Crystal, Symmetry, System, Functional, Remark, Result
2H-TaSe2, P63/mmc, "Zr substituting for Ta, 4.17% Zr", r2SCAN+D3(BJ), "doubtful: the cells may differ in a second way, such as a distortion that only some of them made, so their differences needn't come from the stated change", mean density of states in a window of roughly ±0.4 eV centred on EF 0.542 states/eV per atom
dihafnium nitride, P3̄m1, -, r²SCAN, -, V/N 15.5 Å3/atom
Pd-Zn-Cd compound Pd₁₀ZnCd, P4/mmm, -, GGA-PBEsol, -, V/N 14.7 Å3/atom
BeTl2GeTe4, I-42m, -, GGA-PBEsol, -, me* 0.58 m_0